Simulation summary

At the RPBE//rev-vdW-DF2 level, CH3 adsorbed on Al/Co-terminated CoAl(110) precovered with 6.6 CH3 per nm² (0.91 nm² cell) (remark: the same calculation in rev-vdW-DF2 missed its lab check on clean surfaces) shows an E_ads (negative if bound) of -0.70 eV and a change in adsorption energy relative to the clean surface (positive = weaker binding) of 0.99 eV.